According to r2SCAN+U, orthorhombic perovskite scandium chromite has a lowest optical vibration at Γ of 98 cm⁻¹.
At the r2SCAN+rVV10 level, MnSb₂Se₄ (#12) shows a free path beyond which half of the heat is carried at 300 K by the Boltzmann equation in r2SCAN of 12.4 nm and a share of the heat-carrying phonons' scattering that is by four-phonon collisions at 300 K by the Boltzmann equation in r2SCAN of 8.0 %.
At the r2SCAN meta-GGA level, TlY₃O₆ (thallium yttrium oxide) (#148) shows a shear modulus of 53 GPa and a Young's modulus of 141 GPa.
At the a learned potential, Reuss's bound at 300 K, on a structure that the potential relaxed and DFT didn't level, Ag₂ZrTeO₆ (#148) shows a Reuss bulk modulus at 300 K by a learned potential of 178.4 GPa.
According to r2SCAN meta-GGA, kagome Fe3Sn2 (R-3m) has a depth of absorption at 30.4 nm by TDDFT of 18.0 nm, a depth of absorption at 58.4 nm by TDDFT of 17.7 nm, a reflectance at 30.4 nm by TDDFT of 0.48 % and a reflectance at 58.4 nm by TDDFT of 3.7 %.
According to Boltzmann equation in r2SCAN, with Mg's mass set to 127.6, Mg₃ZnTe₄ (magnesium zinc telluride) (#215) (temperature: 300, mass of: Mg, mass: 127.6) has a mean lattice thermal conductivity at 300 K by the Boltzmann equation in r2SCAN, with one element's mass changed of 6.75 W/(m K), a lattice thermal conductivity in its best direction at 300 K by the Boltzmann equation in r2SCAN, with one element's mass changed of 6.75 W/(m K), a lattice thermal conductivity in its worst direction at 300 K by the Boltzmann equation in r2SCAN, with one element's mass changed of 6.75 W/(m K), a ratio of the best direction's lattice thermal conductivity to the worst's at 300 K by the Boltzmann equation in r2SCAN, with one element's mass changed of 1.00, a mean lattice thermal conductivity with one isotope of each element at 300 K by the Boltzmann equation in r2SCAN, with one element's mass changed of 7.00 W/(m K) and a mean width of the phonons, as a share of their frequency, at 300 K by the Boltzmann equation in r2SCAN, with one element's mass changed of 1.14 %.
According to r2SCAN meta-GGA, Ge₃Si (#115) has a lattice thermal conductivity in its best direction at 300 K by the Boltzmann equation in r2SCAN of 58.14 W/(m K).
At the Boltzmann equation in r2SCAN, with Y's mass set to 157.2 level, Gd₅Y₃O₁₂ (gadolinium yttrium oxide) (#24) (temperature: 300, mass of: Y, mass: 157.2) (remark: without scattering by spins) shows a lattice thermal conductivity along b at 300 K by the Boltzmann equation in r2SCAN, with one element's mass changed of 10.92 W/(m K) and a lattice thermal conductivity along c at 300 K by the Boltzmann equation in r2SCAN, with one element's mass changed of 10.81 W/(m K).
At the r2SCAN+rVV10 level, the (211) facet of Sc-Mg-Au compound Sc₃MgAu₄ (#229) shows a surface energy of 1.48 J/m².
At the HSE06+D3 level, Si₂Te (#63) (temperature: 300) (remark: without scattering by electrons) shows a lattice thermal conductivity in its best direction at 300 K by the Boltzmann equation in HSE06 of 23.45 W/(m K), a mean lattice thermal conductivity with one isotope of each element at 300 K by the Boltzmann equation in HSE06 of 12.97 W/(m K), a lattice thermal conductivity along a at 300 K by the Boltzmann equation in HSE06 of 23.45 W/(m K), a lattice thermal conductivity along b at 300 K by the Boltzmann equation in HSE06 of 1.20 W/(m K) and a lattice thermal conductivity along c at 300 K by the Boltzmann equation in HSE06 of 11.87 W/(m K).
At the r2SCAN+U level, Cu₃InO₆ (copper indium oxide) (#65) shows a volume of 10.4 Å³ per atom.
At the r2SCAN's bands fitted to HSE06's (with spin-orbit coupling) level, chalcopyrite lithium selenoindate shows a band gap of the bands used, in HSE06 with spin-orbit coupling of 2.46 eV.